Simulation summary

Compound, Space group, Case, Functional, Result
Ga5AlAs2Sb4, Pmm2, "substitutional tin on the antimony site (Sn_Sb) (site 4 of 4), 1 of 8 replaced", HSE06, calculated highest occupied to lowest unoccupied eigenvalue gap 0.000 eV
bixbyite Y2O3, -, "substitutional vanadium on the yttrium site (site 1 of 2), 1 of 16 replaced", HSE06, calculated highest occupied to lowest unoccupied eigenvalue gap 3.356 eV; total spin moment ms of the cell 2 μB; maximum local spin moment 1.881 μB